DFT results

- MgRu6As4 in P-6m2: DFT-r2SCAN Ru 4d PDOS at E<sub>F</sub> (states/eV/Ru atom) 0.63, As 4s PDOS at E<sub>F</sub> (states/eV/As atom) 0.050, As 4p PDOS at E<sub>F</sub> (states/eV/As atom) 0.13
- tetragonal Rh<sub>2</sub>MnZr<sub>3</sub> in P4/mmm, No. 123: DFT-r2SCAN Zr 4d PDOS at E<sub>F</sub> (states/eV/Zr atom) 0.69, Mn 3d PDOS at E<sub>F</sub> (states/eV/Mn atom) 0.51, Rh 4d PDOS at E<sub>F</sub> (states/eV/Rh atom) 0.50
- rhombohedral CoFe<sub>3</sub>La<sub>2</sub> in R-3m, No. 166: DFT-r2SCAN La 5d PDOS at E<sub>F</sub> (states/eV/La atom) 0.52, La 4f PDOS at E<sub>F</sub> (states/eV/La atom) 0.096, Co 3d PDOS at E<sub>F</sub> (states/eV/Co atom) 0.50, Fe 3d PDOS at E<sub>F</sub> (states/eV/Fe atom) 0.88
- monoclinic Y<sub>6</sub>As<sub>3</sub>P<sub>2</sub>Te in C2/m, No. 12: DFT-r2SCAN Y 4d PDOS at E<sub>F</sub> (states/eV/Y atom) 0.27, As 4s PDOS at E<sub>F</sub> (states/eV/As atom) 0.001, As 4p PDOS at E<sub>F</sub> (states/eV/As atom) 0.051, P 3p PDOS at E<sub>F</sub> (states/eV/P atom) 0.046, Te 5s PDOS at E<sub>F</sub> (states/eV/Te atom) 0.001, Te 5p PDOS at E<sub>F</sub> (states/eV/Te atom) 0.050
- orthorhombic Au<sub>3</sub>Ni<sub>2</sub>La in Imm2, No. 44: DFT-r2SCAN La 5d PDOS at E<sub>F</sub> (states/eV/La atom) 0.14, La 4f PDOS at E<sub>F</sub> (states/eV/La atom) 0.036, Ni 3d PDOS at E<sub>F</sub> (states/eV/Ni atom) 0.39, Au 5d PDOS at E<sub>F</sub> (states/eV/Au atom) 0.041
- rhombohedral Al<sub>2</sub>CuFe<sub>2</sub> in R-3m, No. 166: DFT-r2SCAN Fe 3d PDOS at E<sub>F</sub> (states/eV/Fe atom) 0.48, Cu 3d PDOS at E<sub>F</sub> (states/eV/Cu atom) 0.11, Al 3p PDOS at E<sub>F</sub> (states/eV/Al atom) 0.25
- MgRhGa4 in Pmma: DFT-r2SCAN Rh 4d PDOS at E<sub>F</sub> (states/eV/Rh atom) 0.23, Ga 4s PDOS at E<sub>F</sub> (states/eV/Ga atom) 0.039, Ga 4p PDOS at E<sub>F</sub> (states/eV/Ga atom) 0.19
- BiCu(PO4)2 in P21/m: r²SCAN+U Bi 6s PDOS at E<sub>F</sub> (states/eV/Bi atom) 0.43, Bi 6p PDOS at E<sub>F</sub> (states/eV/Bi atom) 0.027, Cu 3d PDOS at E<sub>F</sub> (states/eV/Cu atom) 0.023, P 3p PDOS at E<sub>F</sub> (states/eV/P atom) 0.008, O 2p PDOS at E<sub>F</sub> (states/eV/O atom) 0.18
- HfZrTiNi2Pd2As4 in Pm: DFT-r2SCAN As 4p PDOS at E<sub>F</sub> (states/eV/As atom) 0.058
- Sc2PdGa8 in P4/mmm: DFT-r2SCAN Sc 3d PDOS at E<sub>F</sub> (states/eV/Sc atom) 0.44, Pd 4d PDOS at E<sub>F</sub> (states/eV/Pd atom) 0.14, Ga 4s PDOS at E<sub>F</sub> (states/eV/Ga atom) 0.084, Ga 4p PDOS at E<sub>F</sub> (states/eV/Ga atom) 0.19
- orthorhombic Ni<sub>4</sub>Zr in Imma, No. 74: DFT-r2SCAN Zr 4d PDOS at E<sub>F</sub> (states/eV/Zr atom) 0.19, Ni 3d PDOS at E<sub>F</sub> (states/eV/Ni atom) 0.51
- Mg2PdPt9 in P4/mmm: DFT-r2SCAN Pd 4d PDOS at E<sub>F</sub> (states/eV/Pd atom) 0.74, Pt 5d PDOS at E<sub>F</sub> (states/eV/Pt atom) 0.89